Within AM05, covellite CuS (P63/mmc) is found to have a near-Fermi-level density of states (DOS, window half-width ≈ 0.4 eV) of 0.331 states/eV per atom.
Within DFT-LDA, Be12 V1 (I4/mmm, #139) is found to have a near-Fermi-level density of states (DOS, window half-width ≈ 0.4 eV) of 0.241 states/eV per atom, a near-EF spin polarization of -0.05 % and a maximum site-projected spin moment of 0.167 μB.
Within DFT (PBEsol), Ag1 Ba4 Li3 Pd4 Zn4 (R3m, #160) is found to have a near-Fermi-level density of states (DOS, window half-width ≈ 0.4 eV) of 0.514 states/eV per atom, a Hill shear modulus of 16.15 GPa, a Hill-averaged Young's modulus of 42.99 GPa, a c11 of 82.06 GPa, a c12 of 43.29 GPa and a c13 of 22.42 GPa.
Within HSE12s, La4Zr3ScBi2Sb2 (C2) is found to have a near-Fermi-level density of states (DOS, window half-width ≈ 0.4 eV) of 1.087 states/eV per atom.
Within optB88-vdW, Hf4CoP (P4/mcc) (-2.25% uniaxial strain along [001]) is found to have a near-Fermi-level density of states (DOS, window half-width ≈ 0.4 eV) of 0.901 states/eV per atom.
Pd2Au8InSn (P-1) (-2.25% biaxial strain in the (001) plane) was studied in DFT (PBEsol), where its near-Fermi-level density of states (DOS, window half-width ≈ 0.4 eV) equals 0.329 states/eV per atom and its ⟨σ∥⟩ (tension positive) equals -2.445 GPa.
Al3B4N6As (R3m) (+1.6% biaxial strain in the (0001) plane) was studied in DFT (PBEsol), where its near-Fermi-level density of states (DOS, window half-width ≈ 0.4 eV) equals 0.058 states/eV per atom, its strain-induced change in total energy equals 6.553 meV/atom and its ⟨σ∥⟩ (tension positive) equals 6.921 GPa.
C5 W3 Zr3 (Cm, #8) (ε_biax = -1% in the (001) plane) was studied in r2SCAN meta-GGA, where its near-Fermi-level density of states (DOS, window half-width ≈ 0.4 eV) equals 0.354 states/eV per atom, its strain-induced change in total energy equals 3.749 meV/atom and its ⟨σ∥⟩ (tension positive) equals -4.669 GPa.
As4 Ga7 N3 (R3m, #160) (at 4 GPa) was studied in DFT-LDA, where its near-Fermi-level density of states (DOS, window half-width ≈ 0.4 eV) equals 0.074 states/eV per atom.
C14 TiCr2 (P63/mmc) was studied in DFT-LDA, where its near-Fermi-level density of states (DOS, window half-width ≈ 0.4 eV) equals 0.792 states/eV per atom.
Ba1 O6 (C2/c, #15) (sheared by +2.4% between the [001] and [010] axes) was studied in DFT (PBEsol), where its near-Fermi-level density of states (DOS, window half-width ≈ 0.4 eV) equals 0.729 states/eV per atom, its strain-induced change in total energy equals 0.389 meV/atom and its σ_shear equals 0.434 GPa.
Within DFT (PBEsol), Co1 Fe2 Ni9 (P4/mmm, #123) is found to have a near-Fermi-level density of states (DOS, window half-width ≈ 0.4 eV) of 1.093 states/eV per atom, a near-EF spin polarization of -66.34 %, a maximum site-projected spin moment of 2.780 μB, an E_MAE (easy axis > 0) of -0.037 meV/atom, a magneto-crystalline anisotropy energy (MAE) per volume (positive values favour an easy axis) of -0.558 MJ/m³ and an orbital contribution to the magnetic moment of the most magnetic element of 0.053 μB.
Within DFT (PBEsol), Ag3ZrSe4 (Pmm2) is found to have a near-Fermi-level density of states (DOS, window half-width ≈ 0.4 eV) of 0.414 states/eV per atom and an E − E(Fmm2 ordering) of 16.54 meV/atom.
Cu3 W13 (Amm2, #38) was studied in HISS, where its near-Fermi-level density of states (DOS, window half-width ≈ 0.4 eV) equals 0.446 states/eV per atom.
B3 C5 U4 (Pmm2, #25) (+3.6% strain along the [100] axis, no transverse cell relaxation) was studied in rVV10+SOC, where its near-Fermi-level density of states (DOS, window half-width ≈ 0.4 eV) equals 1.453 states/eV per atom.
Within r2SCAN meta-GGA, Nb6PdGa (P3) is found to have a near-Fermi-level density of states (DOS, window half-width ≈ 0.4 eV) of 0.963 states/eV per atom and an E − E(Pm-3 ordering) of -29.16 meV/atom.
Within r2SCAN+rVV10, orthorhombic Cr2B (ε_biax = +2.4% in the (001) plane) is found to have a near-Fermi-level density of states (DOS, window half-width ≈ 0.4 eV) of 0.779 states/eV per atom.
C10H8Cl2AgI2N2 (P-1, #2) (ε_biax = -3.6% in the (001) plane, all other strains zero) was studied in r2SCAN+D3(BJ)-ATM, where its near-Fermi-level density of states (DOS, window half-width ≈ 0.4 eV) equals 0.109 states/eV per atom, its strain-induced change in total energy equals 4.018 meV/atom and its ⟨σ∥⟩ (tension positive) equals -1.502 GPa.
Within vdW-DF-cx, C3 Si1 Ti8 (R-3m, #166) is found to have a near-Fermi-level density of states (DOS, window half-width ≈ 0.4 eV) of 0.713 states/eV per atom.
Ag2Sn2Te3 (P21/c) was studied in BEEF-vdW, where its near-Fermi-level density of states (DOS, window half-width ≈ 0.4 eV) equals 0.259 states/eV per atom.
C3 Ge1 Nb4 (P63/mmc, #194) was studied in TM, where its near-Fermi-level density of states (DOS, window half-width ≈ 0.4 eV) equals 0.421 states/eV per atom.
C3 Si1 Zr8 (R-3m, #166) was studied in AM05, where its near-Fermi-level density of states (DOS, window half-width ≈ 0.4 eV) equals 0.563 states/eV per atom.
Within vdW-DF-C09, Au1 Pt3 Sb8 (R-3, #148) is found to have a near-Fermi-level density of states (DOS, window half-width ≈ 0.4 eV) of 0.312 states/eV per atom.
Within DFT (PBEsol), Ge1 Pt1 Si1 Y1 (Cm, #8) is found to have a near-Fermi-level density of states (DOS, window half-width ≈ 0.4 eV) of 0.319 states/eV per atom and an E − E(C2/m ordering) of 5.213 meV/atom.
Within r2SCAN meta-GGA, Cr4 Ga1 Se4 Te4 (F-43m, #216) (lattice parameters set to Mo4GaTe4Se4 values) is found to have a near-Fermi-level density of states (DOS, window half-width ≈ 0.4 eV) of 0.365 states/eV per atom, a near-EF spin polarization of 70.25 % and a maximum site-projected spin moment of 2.508 μB.
Ir1 Mo1 O9 Ti1 (P4mm, #99) was studied in DFT-LDA, where its near-Fermi-level density of states (DOS, window half-width ≈ 0.4 eV) equals 0.491 states/eV per atom, its near-EF spin polarization equals 5.56 % and its maximum site-projected spin moment equals 0.376 μB.
Rh1 Sn4 (P3121, #152) (at 1.5 GPa) was studied in HSE06 hybrid DFT, where its near-Fermi-level density of states (DOS, window half-width ≈ 0.4 eV) equals 0.244 states/eV per atom.
Hf1 Sn1 Te4 (P-3m1, #164) (at 4 GPa) was studied in rev-vdW-DF2, where its near-Fermi-level density of states (DOS, window half-width ≈ 0.4 eV) equals 0.432 states/eV per atom.
Within HSE06 hybrid DFT, Nb6Cr5Ni (Immm) is found to have a near-Fermi-level density of states (DOS, window half-width ≈ 0.4 eV) of 0.620 states/eV per atom.
Ba1 Hg2 (C2/c, #15) (lattice parameters set to BaZn2 values) was studied in DFT (PBEsol), where its near-Fermi-level density of states (DOS, window half-width ≈ 0.4 eV) equals 0.581 states/eV per atom.
Ir7 Pb6 Y4 (Im-3m, #229) was studied in DFT-LDA, where its near-Fermi-level density of states (DOS, window half-width ≈ 0.4 eV) equals 0.421 states/eV per atom.
Within r2SCAN+D3(BJ), S5 Ta1 Te3 W3 (P3m1, #156) (ε_biax = -0.75% in the (0001) plane) is found to have a near-Fermi-level density of states (DOS, window half-width ≈ 0.4 eV) of 0.213 states/eV per atom, a strain-induced change in total energy of 1.815 meV/atom and a ⟨σ∥⟩ (tension positive) of -1.828 GPa.